With r2SCAN+SOC, we obtain for germanium replacing indium (Ge_In) in rhombohedral nickel indium tin sulfide Ni3InSnS2 in R-3m, no. 166 (1 out of 4) a density of states within about 0.4 eV of the Fermi energy of 0.468 states/eV per atom.
With r2SCAN, we obtain for BaScAuSe3 in P21/m a formation energy from the elements of -1.62 eV per atom.
Calculations on a (100) thin film of Cs2MoOF5 (thickness ≈ 10 Å, indexed as {110} in the underlying cubic cell) with PBEsol yield a computed VBM–CBM gap of 0.79 eV.
With r2SCAN+rVV10, we obtain for an orthorhombic intermetallic BaPd2Al5(100) slab in Immm, no. 71 (10.4 Å slab) a surface energy per unit area of 1.33 J m-2.
Calculations on a neutral gold antisite on the tin site (Au_Sn) (site 4 of 4) in trigonal intermetallic Au3Cu5Sn8 in P-3m1, no. 164 (48-atom supercell) with r2SCAN yield a density of states within about 0.4 eV of the Fermi energy of 0.327 states/eV per atom.
Calculations on a neutral oxygen monovacancy (V_O) in cubic K2FeO6I in Fm-3m, no. 225 (40-atom supercell) with LDA (remark: not the ground state; doubtful: the moment doesn't fit the electron count, so bands are partly filled on this k-mesh) yield a net spin magnetization integrated over the cell of 19.82 Bohr magnetons and a largest single-site spin moment (m_max) of 3.994 Bohr magnetons.
Calculations on silver replacing antimony (Ag_Sb) in famatinite (Cu3SbS4) (1 out of 4) with r2SCAN yield an energy of substitution of 0.95 eV.
With PBEsol, we obtain for a hexagonal intermetallic MgPrGa(10-10) slab in P-62m, no. 189 (6.4 Å slab) an average nearest-neighbor distance ⟨d_NN⟩ of 2.851 Å, a vertical distance between the film's topmost and bottommost nuclei of 5.103 Å and a min. internuclear distance of 2.745 Å.
With r2SCAN, we obtain for tetragonal intermetallic NbAu2 in I4/mmm, no. 139 a lattice constant a of 2.911 Å and a cell parameter along the c axis of 12.35 Å.
Calculations on Sr2Ga2Ge in C2/m with r2SCAN yield an average volume per atom of 27.1 Å³ per atom.
With TASK, we obtain for V substituting for Ti (site 1 of 2) in TiSi3C4 in P3m1 (25% V) a net spin magnetization integrated over the cell of 1 Bohr magnetons and a largest single-site spin moment (m_max) of 0.927 Bohr magnetons.
With HSE06, we obtain for a neutral antimony antisite on the indium site (Sb_In) in orthorhombic indium gallium aluminum antimonide In2Ga4AlSb7 in Imm2, no. 44 (28-atom supercell) a computed gap between the highest occupied and lowest unoccupied levels of 0.179 eV.
Calculations on orthorhombic In4N2AsSb in Pmm2, no. 25 with r2SCAN yield a lattice constant a of 3.906 Å, a lattice parameter b of 8.032 Å and a cell parameter along the c axis of 5.754 Å.
With SOGGA11, we obtain for Sc3Co2RhPt6 in C2/m a magnetic moment of 0.32 μ_B/atom.
Calculations on a neutral Se vacancy in MgZn5S5Se in P3m1 (48-atom cell, from the pure elements) with optPBE-vdW yield a defect formation energy of 3.20 eV.
Calculations on a monoclinic ordered In0.8Al0.2As0.6Sb0.4(010) slab in Cm, no. 8 (4.4 Å slab) with r2SCAN+D4 yield a valence band maximum below the vacuum level of 5.32 eV.